Computed values

compound  symmetry  case  theory  ionization energy [eV]
orthorhombic SiGe  Pmma, no. 51  (100) face, 5.9 Å film, hydrogen-capped  HSEsol  5.15
PdSeS  Pca21  (010) surface, 17.6 Å film  r2SCAN meta-GGA  4.78
orthorhombic InAl$_{2}$N$_{3}$  Cmc2$_{1}$, no. 36  (110) face, 14.7 Å film  r2SCAN meta-GGA  5.53
monoclinic Ga$_{3}$AlN$_{2}$P$_{2}$  Cm, no. 8  (010) face, 5.3 Å film  r2SCAN meta-GGA  5.55